Simulation summary

Crystal & Space group & Theory & Volume [A^3/atom] \\
\hline
SrNi$_{2}$Sb$_{2}$ & I4/mmm & DFT (r2SCAN) & 21.3 \\